At the HSEsol level, BiPb2TaO6 in Pmm2 shows a computed band gap E<sub>g</sub> of 2.22 eV.